Simulation summary

With DFT (PBEsol), we obtain for SnBi [I-4m2] a lowest ω_opt(Γ) (< 0 if imaginary) of 41.47 1/cm.
Calculations on Be2PI [P3m1] with PET-OMat-S+D3(BJ) (machine-learned potential) yield a lowest ω_opt(Γ) (< 0 if imaginary) of 57.23 1/cm.
Calculations on Ca2SbNbTe6 [P-3m1] with PET-OMat-S (machine-learned potential) yield a lowest ω_opt(Γ) (< 0 if imaginary) of -106.2 1/cm.
With PBE+D3(BJ), we obtain for Si4C3Ge [P-43m] a lowest ω_opt(Γ) (< 0 if imaginary) of 204.2 1/cm.
With PET-OMAD-S (machine-learned potential), we obtain for La3Mo2N3O4 [I-4m2] a lowest ω_opt(Γ) (< 0 if imaginary) of -45.18 1/cm.
With DFT (LDA), we obtain for SrPbSe2 [R-3m] a lowest ω_opt(Γ) (< 0 if imaginary) of 65.07 1/cm.
Calculations on alpha-SrSi2 ((111) biaxial strain, ε∥ = -4.5%, ε⊥ = 0) with DFT (PBEsol) yield a lowest ω_opt(Γ) (< 0 if imaginary) of 65.59 1/cm.
With PET-MAD-S 1.6+D3(BJ) (machine-learned potential), we obtain for Ga4Te2SeS [P3m1] (+1.2% (0001) biaxial strain) a lowest ω_opt(Γ) (< 0 if imaginary) of 21.02 1/cm.